First-principles data

Sc-Pt-Ga compound ScPtGa (space group Pnma), (010)-oriented surface, 6.5 Å film; DFT-r2SCAN; work function 4.34 eV
Mg-Pd-Ag compound Mg4Pd2Ag3 (space group P-3m1), (10-10)-oriented surface, 11.7 Å film; DFT-HSE06; work function 3.87 eV
Ta-W-Mo compound Ta6WMo5 (space group Immm); PET-OMAD-S (machine-learned potential); bulk modulus K 218 GPa
NbWPd2Si2 (niobium tungsten palladium silicide) (space group P2_1/m), (010)-oriented surface, 3.7 Å film; DFT-PBEsol; DOS near EF (about ±0.2 eV) 0.705 states/eV per atom
Hf3S4SeTe (space group Cm), antimony atom occupying a selenium lattice site (Sb_Se), 1 in 4; SOGGA; calculated occupied-unoccupied gap 0.000 eV
Sc2Ti2Sn2N (space group I4/mmm), (001) surface, 22.1 Å film; WC; γ_surf 0.82 J/m2
InSbSTe2 (space group Pm), isolated sheet, 2 layers; HSE06+D3; calculated bandgap 0.44 eV
Ru-Co-Ni compound Ru3Co3Ni2 (space group Pmm2); PET-OMat-S (machine-learned potential); volume 12.0 Å³ per atom
Ti6BSb2 (space group P-62m); DFT-PBEsol; DOS near EF (about ±0.4 eV) 0.687 states/eV per atom
Sc2Hf2Zr (space group R-3m); MACE-MPA-0 (machine-learned potential) (remark: without LO-TO splitting); highest phonon wavenumber at q = 0 (without LO–TO splitting) 123 cm^-1
InP (indium phosphide), (110) slab, about 10 Å thick, with N for the outermost P; DFT-PBEsol; conduction band minimum below the vacuum level 4.67 eV
Ga3InP2As2 (space group Amm2), tin atom occupying an arsenic lattice site (Sn_As), 1 in 8; mBEEF; calculated largest energy gap near the Fermi level 0.343 eV; calculated occupied-unoccupied gap 0.000 eV